Calculated properties

monoclinic PbGeAs$_2$ (space group Cm), sheet, 1 layer
functional: PBE+D3(BJ)
remark: doubtful
electron affinity (EA): 4.26 eV

trigonal Ge$_4$Si$_3$C (space group P3m1), (11$\bar{2}$0) surface plane, 3.8 Å film
functional: DFT (PBE)
electron affinity (EA): 4.34 eV

rock salt yttrium nitride (space group Fm$\bar{3}$m), (001) surface plane, 9.7 Å film
functional: DFT (PBEsol)
electron affinity (EA): 3.07 eV

trigonal MgZnO$_2$ (space group P3m1), (11$\bar{2}$0) surface plane, 9.8 Å film
functional: DFT-LDA
electron affinity (EA): 4.06 eV